Simulation summary

IrCoGe2 (space group P4/mmm), (110) facet, 8.2 Å film by PET-OMat-S (machine-learned potential) => surface energy 0.72 J/m2
MgAg2Cu (space group I-4m2), (100) facet, 9.8 Å film by HSE06 hybrid DFT (remark: doubtful: it includes the strain energy of another functional's geometry) => surface energy 0.97 J/m2